DFT results

compound & symmetry & system & functional & remark & result \\
\hline
calcium orthostannate & Imma & missing tin atom ($\mathrm{v_{Sn}}$), at the allowed chemical potentials that minimize its formation energy & r2SCAN with HSE06 band edges & further charges may be stable & formation energy with Fermi level in mid gap 5.87 eV \\
Ruddlesden-Popper dicalcium manganate(101) surface & I4$_{1}$/acd & outermost layer O, subsurface CaO and Mn, from the bulk band edges & hybrid DFT (HSE06) & - & ionization energy 6.8 eV \\
InGa$_{2}$Te$_{3}$ & C2/m & fluorine at the tellurium position ($\mathrm{F_{Te}}$), Wyckoff 4i, x = 0.47, y = 0, z = 0.68, growth conditions giving the defect its lowest formation energy & r2SCAN+rVV10 with HSE06 band edges & further charges may be stable & formation energy with Fermi level in mid gap 1.04 eV \\
wurtzite AlN & P63mc & Ge on Al's site next to Hf on Al's site & hybrid DFT (HSE06) & - & binding energy (positive if they attract) (Ge_Al(+1) + Hf_Al(+1) → Ge_Al–Hf_Al(+2)) -0.56 eV; binding energy (positive if they attract) (Ge_Al(-1) + Hf_Al(+1) → Ge_Al–Hf_Al(0)) 1.15 eV; binding energy (positive if they attract) (Ge_Al(-1) + Hf_Al(0) → Ge_Al–Hf_Al(-1)) 1.37 eV; binding energy (positive if they attract) (Ge_Al(-1) + Hf_Al(-1) → Ge_Al–Hf_Al(-2)) 1.46 eV \\
anatase TiO2 & I41/amd & Al on Ti's site next to Mg on Ti's site & hybrid DFT (HSE06) & the host may rearrange around Al_Ti–Mg_Ti(+1); a lower state of Al_Ti–Mg_Ti(+1) may be missing & net spin moment (charge +1) 2 μB \\
SrCa$_{5}$S$_{6}$ & C2/m & missing sulfur atom ($\mathrm{v_{S}}$), on the 8j site with fractional coordinates 0.24, 0.33, 0.75 & r2SCAN with HSE06 band edges & further charges may be stable & unpaired electrons (charge +2) 0.00; unpaired electrons (charge +1) 1; unpaired electrons (charge 0) 0.00 \\
monoclinic ZrO2 & P21/c & Hf on Zr's site next to Y on Zr's site & DFT (r2SCAN) & - & lowest energy found relative to the nearest pair (charge -1, 4.56 Å apart) 0.01 eV \\
β-chromium phosphate(010) surface & - & outermost layer a half-occupied layer of Cr, subsurface 2 O, from the bulk band edges & r2SCAN+U & - & ionization energy 8.6 eV \\
UCoGa$_{5}$(001) surface & P4/mmm & outermost layer UGa, subsurface 2 Ga & DFT (r2SCAN) & - & work function 3.2 eV \\
orthorhombic perovskite lead zirconate & Pbam & neutral missing lead atom ($\mathrm{v_{Pb}}$), 4g site at (0.2, 0.13, 0), under Pb-rich conditions & DFT (r2SCAN) & - & formation energy 4.4 eV \\
BaGa$_{2}$Se$_{4}$ & Cccm & hydrogen interstitial defect ($\mathrm{H_{i}}$) & r2SCAN+rVV10 with HSE06 band edges & - & unpaired electrons (charge +1) 0.00; unpaired electrons (charge 0) 1; unpaired electrons (charge -1) 0.00 \\
InNbO4 & P2/c & (010) surface, ending in 2 O over In & DFT (r2SCAN) & - & tensile surface stress averaged over directions 1.5 N/m \\
Ag$_{6}$SiO$_{4}$(SeO$_{4}$) & I4$_{1}$/amd & missing silver atom ($\mathrm{v_{Ag}}$), position 8e, fractional coordinates 0, 0.25, 0.11, with the crystal's decomposition phases as atomic reservoirs & r2SCAN with HSE06 band edges & - & formation energy with Fermi level at valence band top (charge 0) 1.38 eV; formation energy with Fermi level at valence band top (charge -1) 1.44 eV \\
perovskite gadolinium scandate & - & neutral missing oxygen atom ($\mathrm{v_{O}}$), 8d (0.2, 0.56, 0.69), O-rich chemical potentials & DFT (r2SCAN) & - & unrelaxed formation energy 6.99 eV; change of net moment 0.0 μB \\
La$_{2}$Cu$_{2}$P$_{3}$(10-1) surface & C2/m & outermost layer CuP, subsurface La & DFT (r2SCAN) & - & outer atoms move out from slab middle (Cu) -0.33 Å; outer atoms move out from slab middle (P) -0.23 Å \\
Cu2MgSiSe2S2 & C2 & (001) surface, ending in half a plane of Mg over Se, from the bulk band edges & DFT (r2SCAN) & - & electron affinity 3.3 eV \\